Computed values

free-standing wurtzite (P6_3mc) AlN(0001) slab with 2 cation layers, 2×2 cell, with 3 × (OH⁻ added on the positive face and H⁺ added on the negative face) per 33 Å² cell; r²SCAN+rVV10 (remark: not checked against measurements; it may have no barrier to the lower form; only metastable); cation sublattice layer spacing L1–L2 (L1 at the positive face of the polarization P): 2.494 Å